S2Se4Sn2Zr [No. 164], using the Sn2TiS2Se4 cell parameters
functional: rVV10
remark: without LO-TO splitting
ω_max(Γ): 305 cm-1

KRhTe2 [No. 166]
functional: BEEF-vdW
remark: without LO-TO splitting
ω_max(Γ): 183 cm-1

GeRhZr2 [No. 11]
functional: DFT-HSE06
remark: without LO-TO splitting
ω_max(Γ): 226 cm-1

Br6KLiSn2 [No. 146]
functional: PET-OMat-S (machine-learned potential)
remark: without LO-TO splitting
ω_max(Γ): 180 cm-1

Hf2TaW3 [No. 123]
functional: DFT-PBEsol
remark: without LO-TO splitting
ω_max(Γ): 176 cm-1

Al6As3NP2 [No. 156]
functional: DFT-r2SCAN
remark: without LO-TO splitting
ω_max(Γ): 709 cm-1

AsP6Sb [No. 146]
functional: PET-OMAD-S (machine-learned potential)
remark: without LO-TO splitting
ω_max(Γ): 369 cm-1

Cd3ZnS3Te [P3m1], -3% biaxial strain in the (0001) plane
functional: BEEF-vdW
remark: without LO-TO splitting
ω_max(Γ): 308 cm-1

AgAlPbTe3 [No. 8], using the AgCdAlTe3 cell parameters
functional: DFT-r2SCAN
remark: without LO-TO splitting
ω_max(Γ): 360 cm-1

C2GeMo4Zn [No. 187]
functional: PET-OMAD-S (machine-learned potential)
remark: without LO-TO splitting
ω_max(Γ): 631 cm-1

CeFeGe3 [No. 107]
functional: DFT-PBEsol
remark: without LO-TO splitting
ω_max(Γ): 333 cm-1

L12 Pd3Ti
functional: DFT (LDA)
remark: without LO-TO splitting
ω_max(Γ): 227 cm-1

Pb3SnS4 [R-3m], +2.4% biaxial strain in the (0001) plane
functional: DFT-PBEsol
remark: without LO-TO splitting
ω_max(Γ): 225 cm-1

Cu2O2Sr [No. 141], uniaxial strain ε = +0.8% along [110]
functional: DFT-PBEsol
remark: without LO-TO splitting
ω_max(Γ): 609 cm-1

rock salt SSc, uniaxial strain ε = -0.75% along [001]
functional: PET-MAD-S 1.6 (machine-learned potential)
remark: without LO-TO splitting
ω_max(Γ): 340 cm-1

AuInPd [No. 12]
functional: MACE-MPA-0 (machine-learned potential)
remark: without LO-TO splitting
ω_max(Γ): 147 cm-1

RbKAu2SeS [Amm2], +0.5% biaxial strain in the (001) plane
functional: DFT-PBEsol
remark: without LO-TO splitting
ω_max(Γ): 328 cm-1

BrH4ILi2O2 [No. 25], uniaxial strain ε = -1% along [001]
functional: DFT-r2SCAN
remark: without LO-TO splitting
ω_max(Γ): 3580 cm-1

Ir5Mo [No. 65]
functional: DFT-HSE06
remark: without LO-TO splitting
ω_max(Γ): 239 cm-1

Cd3MgPd2 [No. 191]
functional: PET-OMat-S (machine-learned potential)
remark: without LO-TO splitting
ω_max(Γ): 227 cm-1

Ge2MoNi2Pd [No. 99], uniaxial strain ε = -1.5% along [001]
functional: SevenNet-l3i5 (machine-learned potential)
remark: without LO-TO splitting
ω_max(Γ): 283 cm-1

Ba2F2MgTe2 [No. 115]
functional: DFT-PBEsol
remark: without LO-TO splitting
ω_max(Γ): 306 cm-1

Ba2ZnH6 [P-3m1], +2.4% biaxial strain in the (0001) plane
functional: DFT-r2SCAN
remark: without LO-TO splitting
ω_max(Γ): 1190 cm-1

Ca2Cu2GeSi [No. 187]
functional: HSE12+SOC
remark: doubtful: it relaxed to a cell whose proportions differ from the given one's by over 8%; without LO-TO splitting
ω_max(Γ): 295 cm-1